Computed values

Calculations on Co₄Ni (space group Immm, orthorhombic) with PBEsol yield a ΔEf of 0.01 eV/atom.
With HSE06, we obtain for In₈SnPb (space group C2/m, monoclinic) a ΔEf of 0.02 eV/atom.
Calculations on KH₂I (space group Pmmn, orthorhombic) with SevenNet-l3i5+D3(BJ) (machine-learned potential) (remark: doubtful: it relaxed to a cell whose proportions differ from the given one's by over 8%) yield a ΔEf of -0.83 eV/atom.
With LDA, we obtain for GaBAl4N6 (space group Cm) (remark: doubtful: it includes the strain energy of another functional's geometry) a ΔEf of -1.41 eV/atom.
With r2SCAN, we obtain for WTaPd4 (space group P4/mmm) a ΔEf of -0.18 eV/atom.
Calculations on KAlSe₂ (space group R3̄m, rhombohedral) with RPA@r2SCAN yield a ΔEf of -1.26 eV/atom.
Calculations on CuHg₂AlSe₄ (space group I4̄, tetragonal) with SevenNet-l3i5 (machine-learned potential) yield a ΔEf of -0.43 eV/atom.
With PBEsol+SOC, we obtain for Fr₆Te₂SeS (space group P3, trigonal) (remark: doubtful: it includes the strain energy of another functional's geometry) a ΔEf of -0.92 eV/atom.
Calculations on BaSrW₂O₈ (space group I4̄, tetragonal) with HSE06 yield a ΔEf of -2.69 eV/atom.
With r2SCAN, we obtain for Pb₅Si₃ (space group Amm2, orthorhombic) a ΔEf of 0.34 eV/atom.
With r2SCAN+D3(BJ)-ATM, we obtain for Y₄Te₃Se₄ (space group C2/m, monoclinic) (remark: doubtful: it includes the strain energy of another functional's geometry) a ΔEf of -1.86 eV/atom.
With r2SCAN+D3(BJ)-ATM, we obtain for Ga₆AlP₅As₂ (space group R3m, rhombohedral) (remark: doubtful: it includes the strain energy of another functional's geometry) a ΔEf of -0.52 eV/atom.
Calculations on La₂CdCuSi₂ (space group P6̄m2, hexagonal) with r2SCAN+D4 yield a ΔEf of -0.60 eV/atom.
With PBEsol, we obtain for AgAlTe₂ (space group Pmn2₁, orthorhombic) a ΔEf of -0.22 eV/atom.
Calculations on Be₂CdHgTe₄ (space group I4̄, tetragonal) with MACE-MPA-0+D3(BJ) (machine-learned potential) yield a ΔEf of -0.24 eV/atom.
With LDA, we obtain for TiMoRu2 (space group Cmcm) (remark: doubtful: it includes the strain energy of another functional's geometry) a ΔEf of -0.29 eV/atom.
With LDA, we obtain for Hf₂S₃Se (space group Pm, monoclinic) a ΔEf of -1.63 eV/atom.
With PBEsol, we obtain for chalcopyrite MgGeSb₂ a ΔEf of -0.04 eV/atom.
With r2SCAN, we obtain for Sc₂TiZn₃ (space group Cmmm, orthorhombic) a ΔEf of -0.34 eV/atom.
Calculations on Hf₃ZrTa₂N₆ (space group C2, monoclinic) with PBEsol yield a ΔEf of -1.62 eV/atom.
Calculations on HfRuCuSi2 (space group I-4m2) with AM05 yield a ΔEf of -0.60 eV/atom.
Calculations on LiIn2BiS2 (space group I-4m2) with PBEsol yield a ΔEf of -0.51 eV/atom.
Calculations on InSbO₄ (space group F4̄3m, cubic) with vdW-DF2 yield a ΔEf of -0.90 eV/atom.
Calculations on SrPdF₆ (space group R3̄, rhombohedral) with LDA+SOC (remark: doubtful: it includes the strain energy of another functional's geometry) yield a ΔEf of -2.52 eV/atom.